Simulation summary

| formula | symmetry | system | theory | remark | specific surface energy [J m⁻²] | measured |
|---|---|---|---|---|---|---|
| CrAl3 | No. 194 | (0001) facet, 6.8 Å film | PBEsol+SOC | - | 1.20 | - |
| Bi2InS4Cl | C2/m | (010) surface, 7.8 Å film | DFT-LDA | doubtful: it includes the strain energy of another functional's geometry | 0.58 | - |
| γ-TeO2 | - | (100) facet, 6.4 Å film | r²SCAN+D4 | - | 0.69 | - |
| AgInBi | No. 216 | (110) facet, 9.6 Å film | r2SCAN meta-GGA | - | 0.43 | - |
| hexagonal Y2O3 | No. 164 | (10-11) facet, 22.1 Å film | optB86b-vdW | doubtful: it includes the strain energy of another functional's geometry | 2.20 | Y2O3 (cubic, Ia-3): mean surface energy = 1.66 J/m² (surface enthalpy) |
| PtGaGe | F-43m | (110) surface, 8.4 Å film | DFT-LDA | doubtful: it includes the strain energy of another functional's geometry | 1.30 | - |
| K3NbO2S2 | No. 42 | (110) facet, 13.7 Å film | r2SCAN meta-GGA | - | 0.28 | - |
| BeCd2ZnS4 | No. 160 | (11-20) facet, 9.6 Å film | DFT (PBEsol) | - | 0.29 | - |
| TaNb2 | No. 139 | (001) facet, 19.7 Å film | rev-vdW-DF2 | doubtful: it includes the strain energy of another functional's geometry | 2.59 | - |
| Cs2AgCl7 | No. 139 | (010) facet, 7.6 Å film | PBEsol+D3(BJ) | doubtful: it includes the strain energy of another functional's geometry | 0.22 | - |
| NiAs-type TiSe | - | (11-20) facet, 6.7 Å film | HSE06 hybrid DFT | doubtful: it includes the strain energy of another functional's geometry | 0.86 | - |
| MnNi2 | No. 141 | (001) facet, 10.8 Å film | DFT-LDA | doubtful: it includes the strain energy of another functional's geometry | 2.65 | - |
| FeSeS | No. 198 | (001) facet, 8.3 Å film | DFT (PBEsol) | - | 1.22 | - |
| Cr2Rh3Zn | No. 123 | (110) facet, 6.3 Å film | HSE06 hybrid DFT | doubtful: it includes the strain energy of another functional's geometry | 1.74 | - |
| HfCoNiGa | No. 216 | (110) facet, 4.2 Å film | r²SCAN+rVV10 | doubtful: it includes the strain energy of another functional's geometry | 2.21 | - |
| WPt12 | Im-3 | (001) surface, 11.1 Å film | r²SCAN+D3(BJ) | doubtful: it includes the strain energy of another functional's geometry | 2.44 | - |
| Y6Rh5Cu | No. 65 | (010) facet, 7.2 Å film | r²SCAN+SOC | doubtful: it includes the strain energy of another functional's geometry | 1.37 | - |
| Ba2PdGa2 | No. 12 | (001) facet, 10.6 Å film | DFT (PBEsol) | - | 0.57 | - |
| NiAs-type IrSn | - | (010) facet, 10.3 Å film | DFT (PBEsol) | - | 1.37 | - |
| HgZn2S3 | No. 43 | (010) facet, 5.9 Å film | BEEF-vdW | doubtful: it includes the strain energy of another functional's geometry | 0.39 | - |
| IrSbS | Pca21 | (010) surface, 12.0 Å film | r²SCAN+rVV10 | - | 1.88 | - |
| CaPd2GeSi | No. 107 | (100) facet, 6.3 Å film | HSE06 hybrid DFT | doubtful: it includes the strain energy of another functional's geometry | 1.13 | - |
| Zr3O2 | R-3c | (10-11) surface, 13.8 Å film | DFT (PBEsol) | - | 1.87 | - |
| Mn3P | No. 63 | (001) facet, 8.6 Å film | r2SCAN meta-GGA | not the ground state | 1.24 | - |
| Mg4NiO5 | No. 12 | (100) facet, 8.6 Å film | SevenNet-l3i5+D3(BJ) (machine-learned potential) | - | 3.36 | - |
| BaSrO2 | No. 187 | (11-20) facet, 7.3 Å film | DFT (PBEsol) | - | 0.70 | - |
| RbTlS | No. 12 | (110) facet, 8.4 Å film | DFT-LDA | doubtful: it includes the strain energy of another functional's geometry | 0.34 | - |
| HfZrSbAs | No. 164 | (11-20) facet, 5.8 Å film | HSE06 hybrid DFT | doubtful: it includes the strain energy of another functional's geometry | 1.47 | - |
| RuAsSe | P21/c | (001) surface, 8.5 Å film | HSE06 hybrid DFT | doubtful: it includes the strain energy of another functional's geometry | 0.98 | - |
| TiNi8 | I4/mmm | (100) surface, 3.7 Å film | r2SCAN meta-GGA | - | 2.59 | - |
| Ta3W5 | No. 123 | (110) facet, 11.3 Å film | r²SCAN+SOC | doubtful: it includes the strain energy of another functional's geometry | 3.25 | - |
| CaRuSn | No. 129 | (100) facet, 13.5 Å film | r2SCAN meta-GGA | - | 1.23 | - |